DFT results

We ran rev-vdW-DF2 on SiF3 on the mixed cobalt/silicon-terminated CoSi (100) surface and found that its shortest Si-Co distance (adsorbate Si, surface Co) is 2.22 Å and its longest intra-adsorbate F-Si bond length is 1.62 Å.